| formula | system | theory | remark | total reaction energy of the layer divided by its number of molecules [eV] | reaction energy for re-adsorption of the most weakly bound molecule [eV] |
|---|---|---|---|---|---|
| clean Mo(110) | full inhibitor layer of pentanenitrile (bound by BuCN → C5H8N* + ½ H2), lateral cell area 1.54 nm², 2.6 molecules per square nanometre | rev-vdW-DF2//r²SCAN+rVV10 | r2SCAN+rVV10 missed its lab check on layers' densities and losses | -2.81 | -2.29 |
| clean Ru(0001) | full inhibitor layer of methanethiol (bound by MeSH → CH3S* + ½ H2), lateral cell area 1.57 nm², 6.3 molecules per square nanometre | r²SCAN+rVV10 | this method missed its lab check on layers' densities and losses | -2.10 | -1.60 |
| amorphous Al₂O₃ with 7.2×10¹⁴ OH/cm² | full inhibitor layer of 1-octanethiol (bound by OctSH + OH* → C8H17S* + H2O), lateral cell area 1.11 nm², 4.5 molecules per square nanometre | optB88-vdW//r²SCAN+rVV10 | r2SCAN+rVV10 missed its lab check on layers' densities and losses; one patch of a glass that a learned potential made; the full layer is unfavourable at 200 °C and 100 Pa; the slab has a lower form | -0.35 | 0.07 |
| clean W(110) | full inhibitor layer of HCOOH (bound by HCOOH → CHO2* + ½ H2), lateral cell area 1.48 nm², 7.4 molecules per square nanometre | r²SCAN+rVV10 | this method missed its lab check on layers' densities and losses; the full layer is bonded otherwise than a lone molecule | -2.23 | -1.28 |
| amorphous Si₃N₄ surface with 4.3 NH₂ nm⁻² and 4.3 NH nm⁻² | full inhibitor layer of 1-octanethiol (bound by OctSH + NH2* → C8H17S* + NH3), lateral cell area 1.16 nm², 3.4 molecules per square nanometre | HSE06-D3(BJ)//r²SCAN+rVV10 | r2SCAN+rVV10 missed its lab check on layers' densities and losses; one patch of a glass that a learned potential made; the slab has a lower form; this layer may not form | -0.68 | -0.69 |
| amorphous SiO₂ with 4.1×10¹⁴ OH/cm² | full inhibitor layer of butylamine (bound by BuNH2 + OH* → C4H10N* + H2O), lateral cell area 1.45 nm², 3.4 molecules per square nanometre | r²SCAN+rVV10 | this method missed its lab check on layers' densities and losses; one patch of a glass that a learned potential made; the full layer is unfavourable at 200 °C and 100 Pa; the slab has a lower form; this layer may not form | 0.21 | 0.36 |
| bare Cu(111) | full inhibitor layer of butanoic acid (bound by nPrCOOH → C4H7O2* + ½ H2), 1.48 nm² cell, 6.1 molecules per nm² | r²SCAN+rVV10 | this method missed its lab check on layers' densities and losses | -0.99 | -0.97 |